1. LaY4Cd (P4/mmm): HSE lowest ω_opt(Γ) (< 0 if imaginary) 46.94 1/cm
2. Sc2Sn2O7 (C2/m): GGA-PBEsol Voigt–Reuss–Hill shear modulus 39.45 GPa, Young's modulus (Voigt–Reuss–Hill average) 106.4 GPa, Γ-point frequency of the computational cell's topmost phonon branch 943.1 1/cm, VRH Poisson's ratio 0.349, aggregate compressional wave velocity V_P 6.059 km/s, shear sound speed (polycrystalline) 2.920 km/s
3. Hg2TeSe (P-4m2): N12-SX enthalpy of mixing ΔH_mix from the F-43m end members HgTe and HgSe 12.66 meV/atom
4. Ba2Ag2SeTeCl2 (P4mm): HSE volume 28.3 A^3/atom
5. VNi5 (P-62m): r²SCAN ρ_calc 8.909 g/cm^3, ⟨d_NN⟩ 2.457 Å, lattice parameter a 4.304 Å, lattice parameter c 4.001 Å, mean distance between the vanadium site and the 12 closest atoms 2.482 Å
6. Pt2S3Se (Pm): TPSS (remark: doubtful: it includes the strain energy of another functional's geometry) E_form -0.28 eV per atom
7. CaMgSe2 (R-3m): HSE electron band mass 0.40 mₑ
8. Hf2V3Mn (R-3m): RPA@r2SCAN E_form -0.14 eV per atom
9. BiO2 (C2/c): PET-OMat-S (machine-learned potential) lowest ω_opt(Γ) (< 0 if imaginary) 50.54 1/cm
10. Cs2Rb3H5 (C2/m): GGA-PBEsol bulk modulus B 11 GPa
11. BaRh3B2 (P6/mmm), -1% isotropic strain within the (0001) plane: r²SCAN (remark: without LO-TO splitting) highest-frequency Γ mode without LO–TO splitting 547 1/cm
12. wurtzite BeTe (P63mc): SCAN+rVV10 volume 22.3 A^3/atom
13. MgSiO3 post-perovskite (Cmcm): SCAN+rVV10 theoretical bandgap 6.04 eV [experimental value: MgSiO3 (enstatite, Pbca): band gap 8.8 eV (300 K, normal-incidence specular reflectance)]
14. Ba2TiMnO6 (Fm-3m): HISS (remark: not the ground state) theoretical bandgap 2.97 eV
15. V2MoCr (Fm-3m), uniaxial [110] strain of +0.75%: r²SCAN (remark: without LO-TO splitting) highest-frequency Γ mode without LO–TO splitting 307 1/cm
16. HfPtAg2 (I4/mmm): LAK volume 18.3 A^3/atom
17. CaAl2SiGeO8 (P3): r²SCAN volume 13.2 A^3/atom
18. SnPt2S2Te2Se2 (Cm): r2SCAN+D3(BJ) E_form -0.46 eV per atom
19. Ba2HgGe (Fm-3m): r²SCAN bulk modulus B 31 GPa
20. NbCoMo4 (Cmmm): GGA-PBEsol density of states within about 0.2 eV of the Fermi energy 1.035 states/eV per atom, spin polarisation of the electronic states near the Fermi level 9.32 %, Voigt–Reuss–Hill shear modulus 91.71 GPa, Young's modulus (Voigt–Reuss–Hill average) 244.0 GPa, maximum spin magnetic moment on a single atom 1.338 μB, VRH Poisson's ratio 0.330
21. BaAg2SiTe4 (I222): mTASK orientationally averaged effective hole mass (harmonic average) 0.299 mₑ
22. SiSSe (Ima2), +2% isotropic strain within the (010) plane: rVV10 (remark: doubtful: it relaxed to a cell whose proportions differ from the given one's by over 8%) lowest ω_opt(Γ) (< 0 if imaginary) 63.30 1/cm
23. SnSi2 (Imma), under an applied pressure of 1 GPa: r²SCAN longest Sn–X distance (X = first-shell neighbor) 2.745 Å, dilatation ΔV/V -1.351 %
24. Na2MnGeS4 (I-4): PET-OMat-S (machine-learned potential) θ_D^el 196.9 K